Crystal	System	Method	Remark	Transition-state energy relative to that on the clean surface, both referenced to the gas phase [eV]
N2H4* → 2 NH2* on Cl-precovered Ir(111) (7.8 Cl/nm²)	slab area 1.03 × 10⁻¹⁴ cm² per cell	RPBE//rev-vdW-DF2	the search may have missed a lower arrangement of the layer; the saddle is mainly another motion than the bond's breaking	0.73